First-principles data

HSE06 hybrid DFT run on Sc4SiTe2Se in P2/m finished: theoretical bandgap = 0.00 eV
HSE06 hybrid DFT run on C10H12Br10S8 in P-1 finished: theoretical bandgap = 2.04 eV
HSE06 hybrid DFT run on Sc2CeTl3S6 in C2/m finished: theoretical bandgap = 1.71 eV
r2SCAN meta-GGA run on Ga3AuSr2Ge4 in P-4m2 finished: theoretical bandgap = 0.00 eV
HSE06 hybrid DFT run on TaTe3 in Cmcm finished: theoretical bandgap = 0.00 eV
r2SCAN+rVV10 run on La3Cu3Bi4 in I-43d finished: theoretical bandgap = 0.45 eV
r2SCAN+rVV10 run on MgPbAgCl5 in C2/c finished: theoretical bandgap = 2.50 eV
r2SCAN meta-GGA run on AlPdTi2 in Cmmm finished: theoretical bandgap = 0.00 eV
r2SCAN meta-GGA run on NiRuP in P4/nmm finished: theoretical bandgap = 0.00 eV
r2SCAN meta-GGA run on AlZnPd2 in P4/mmm finished: theoretical bandgap = 0.00 eV
r2SCAN+U run on PuSc6O12 in R-3 finished: theoretical bandgap = 1.44 eV
HSE06 hybrid DFT run on KVOF3 in C2/m finished: theoretical bandgap = 4.36 eV